When SrLaMnNbO$_6$ (space group Pc) is calculated with r2SCAN meta-GGA, the lowest zone-centre optical mode frequency is 82 cm⁻¹.
When AgZn$_2$GaS$_4$ (space group I-42m) (temperature: 300) is calculated with HSE06 hybrid DFT, the component of the lattice thermal conductivity tensor along c at room temperature (DFT-HSE06, BTE) is 5.31 W/mK.
When Ba$_2$PrInSe$_5$ (space group Cmc2$_1$) is calculated with HSE06 with spin-orbit coupling where it matters (remark: without spin-orbit coupling), the average electron effective mass is 0.25 m0.
We ran r2SCAN meta-GGA on LuMoO$_4$ (space group P-1) and found that its electronic part of the relative permittivity at the r²SCAN level is 5.47.
We ran r²SCAN+rVV10 on corundum-type Mg$_4$Ta$_2$O$_9$ and found that its κ$_{lat}$ along the a axis at room temperature from the phonon Boltzmann equation in r2SCAN is 8.19 W/mK, its b-axis lattice thermal conductivity at room temperature from the Boltzmann transport equation with r2SCAN is 8.19 W/mK, its c-axis lattice thermal conductivity at room temperature from the Boltzmann transport equation with r2SCAN is 9.19 W/mK, its κ-weighted median phonon MFP (r2SCAN, BTE, 300 K) is 79.1 nm, its average lattice thermal conductivity κ$_L$ at room temperature without isotope scattering (Boltzmann transport equation, r2SCAN) is 8.60 W/mK and its r2SCAN BTE 4ph share of heat-carrying phonon scattering at room temperature is 3.5 %.
When CaMg$_5$Sb$_4$ (space group P-3m1) is calculated with AMSET without the carriers' screening of phonons (r²SCAN's bands fitted to HSE06's, with spin-orbit coupling), the AMSET-calculated hole mobility μ$_h$ at 900 K is 18 cm²/Vs, the maximum p-type power factor at 900 K from AMSET is 6.5 μW/(cm K²), the Seebeck coefficient calculated with AMSET at 900 K and a hole concentration of 10¹⁹ cm⁻³ is 322 μV K⁻¹, the dimensionless figure of merit at 900 K, optimized over hole concentration, for an assumed phonon thermal conductivity is 0.42, the hole mobility μ$_h$ at 900 K along the second-highest-mobility axis (AMSET) is 10 cm²/Vs and the inverse hole lifetime due to polar phonons in the impurity-free crystal at 900 K is 214.8 per ps.
When GaMoO$_4$ (space group I4$_1$md) is calculated with r²SCAN, with HSE06's ε∞, the highest Γ-point phonon frequency including LO–TO splitting is 837 cm⁻¹.
We ran Boltzmann equation in the hybrid HSE06, with N's mass set to 127.6 on La$_2$InN (space group Cmcm) (temperature: 300, mass of: N, mass: 127.6) and found that its average phonon linewidth-to-frequency ratio at room temperature from the HSE06 Boltzmann transport equation with the mass of one element altered is 2.68 %, its κ$_C$/(κ$_P$ + κ$_C$) at room temperature (phonon BTE, HSE06, mass substitution on one element) is 6.45 %, its four-phonon scattering fraction for heat-carrying phonons at room temperature (BTE, HSE06, one element's mass changed) is 12.9 % and its MFP above which phonons carry half of the heat at room temperature (HSE06 Boltzmann transport, mass of one element altered) is 11.0 nm.
When Sc$_5$Ge$_2$Te$_2$ (space group Cmce) is calculated with r²SCAN+rVV10, the bulk modulus B$_0$ is 75 GPa.
When C36 MgNi$_2$ (space group P6$_3$/mmc) is calculated with r²SCAN+rVV10, the bulk modulus B$_0$ is 141 GPa.
When CaAu$_6$Bi$_2$ (space group P3m1) is calculated with r2SCAN meta-GGA, the redness minus yellowness (a* − b*) is -3.8.
When Rb$_4$HfO$_4$ (space group P-1) is calculated with HSE06 hybrid DFT, the computed minimum direct energy gap is 4.17 eV and the computed E$_g$ (with SOC) is 4.09 eV.
We ran r2SCAN meta-GGA on Th2Sb3Se (space group P4mm) and found that its magnetization M is 0.00 μB per atom.
When Sr2CaIrO6 (space group Fm-3m) is calculated with r2SCAN meta-GGA, the density ρ is 6.02 g/cm3, the formation energy ΔE$_{cp}$ relative to the most competing phases is 49 meV per atom and the E$_{coh}$ per atom is 5.30 eV/atom.
We ran r²SCAN+D4 on the (010) surface of Cu2SiSe3 (space group Cc) and found that its surface energy γ is 0.51 J m⁻².
When Mn$_5$ZnGa$_4$ (space group P-1) (gap: HSE06, wavelength: 193, period: 100, width: 30, height: 150) is calculated with Meep, on r²SCAN, the wire-grid extinction ratio (ER) at λ = 193 nm is 20.3 dB and the wire-grid transmittance T at λ = 193 nm is 33 %.
We ran r2SCAN meta-GGA on SrFeIrO$_6$ (space group P312) and found that its largest atomic magnetic moment is 2.16 μB and its magnetization is 0.00 T.
When Mg$_2$AuTaO$_6$ (space group P2$_1$/m) (gap: HSE06, wavelength: 589, thickness: 500) is calculated with r²SCAN with independent particles and HSE06's gap, at 589 nm, the refractive index n at 589 nm (below the direct band gap) is 2.31 and the optical birefringence at λ = 589 nm (provided ħω is below the direct bandgap) is 0.285.
We ran HSE06+D3 on In$_2$Sb$_4$S$_9$ (space group P-3c1) and found that its magnetization M is 0.00 μB per atom.
When PbB2Se4 (space group Pmna) is calculated with HSE06 hybrid DFT, the E$_{form}$ is -0.10 eV/atom.
We ran HSE06 hybrid DFT on AlSiTe$_3$ (space group P-31m) and found that its computed minimum direct energy gap is 1.86 eV.
When Cs$_2$InBr$_5$ (space group I4mm) is calculated with HSE06 hybrid DFT, the computed energy band gap is 3.64 eV.
When the (105) surface plane of α-tungsten monoboride is calculated with r2SCAN meta-GGA, the surface energy γ is 2.89 J m⁻².
When Ni$_2$In$_3$ (space group P-3m1) is calculated with r2SCAN meta-GGA, the net transport spin polarization along the majority-spin direction is 0.00 %, the ω$_p$,min over all directions is 4.28 eV, the ħω_p (largest principal component) is 5.54 eV, the bulk resistivity times mean free path, ρ$_{0λ}$ is 14.7 10⁻¹⁶ Ω m², the resistivity × electron MFP, best axis is 12.9 10⁻¹⁶ Ω m² and the resistivity times electron mean free path along the axis where the product is largest is 20.2 10⁻¹⁶ Ω m².